DFT results

Rb3USb3Se8 in R-3m | r2SCAN+rVV10 | distance to the next valence band of its spin: 0.05 eV
Fe5B2 in Cmmm | r2SCAN | unscreened plasma energy of free electrons: 4.16 eV | least unscreened plasma energy over polarisations: 3.52 eV | lowest plasmon: 22.96 eV | sunlight absorbed by an opaque piece: 41 % | daylight through a 10 nm film: 20 % | width of hyperbolic range: 0.00 eV
YZnAsO in No. 166 | r2SCAN | shear modulus: 54.4 GPa | Young's modulus: 138 GPa | Poisson ratio: 0.27 | density: 5.85 g/cm³ | hydrostatic bulk modulus: 98.4 GPa | universal anisotropy index: 0.11
Sr2PdAg3Sb4 in No. 115 | r2SCAN+rVV10 | volume: 25.1 Å³/atom
NaSrCuF6 in No. 149 | r2SCAN | energy of formation: -2.85 eV/atom
Mg4IrAu2 in No. 166 | r2SCAN | volume: 18.2 Å³/atom
Ba2BiRhO6 in No. 225 | HSE06 | calculated band gap: 0.00 eV
Ba2AgAl3Ge4 in No. 115 | r2SCAN | reflectance (450 nm): 53 % | reflectance (550 nm): 52 % | reflectance (633 nm): 52 % | reflectance (650 nm): 52 %
Cu2FeZr3S8 in No. 166 | r2SCAN | mean Bader charge (Cu): 0.62 e | mean Bader charge (Fe): 1.17 e | mean Bader charge (Zr): 2.16 e | mean Bader charge (S): -1.11 e
ordered Ba0.5Sr1.5Sn in No. 26 | r2SCAN | elastic constant (C11): 49.6 GPa | elastic constant (C12): 21.5 GPa | elastic constant (C13): 16.2 GPa | elastic constant (C22): 48.3 GPa | elastic constant (C23): 15.6 GPa | elastic constant (C33): 37.2 GPa
PdPt14Sb in No. 65 | r2SCAN | permittivity at 633 nm (ε1): -19 | permittivity at 633 nm (ε2): 19
YAl2CmO6 in No. 44 | r2SCAN | energy of formation: -3.54 eV/atom
C8H8Cl2CoN2S2 in No. 15 | r2SCAN+rVV10 | electrons per atom (filled shells, N 2p): 3.9 | band centre from the valence band top (filled shells, N 2p): -6.83 eV | electrons per atom (filled shells, H 1s): 0.6 | band centre from the valence band top (filled shells, H 1s): -7.22 eV | electrons per atom (filled shells, Co 3d): 7.4 | band centre from the valence band top (filled shells, Co 3d): -2.24 eV
Y3Pd4Sn4 in Immm | r2SCAN | states at the Fermi level: 0.43 per eV per atom
Ba3Hf2TiO9 in No. 164 | r2SCAN | mean Bader basin volume (Ba): 21.5 Å³ | mean Bader basin volume (Hf): 9.8 Å³ | mean Bader basin volume (Ti): 7.0 Å³ | mean Bader basin volume (O): 13.1 Å³
Cr2FeIr9 in No. 123 | r2SCAN | net moment: 0.48 μB/atom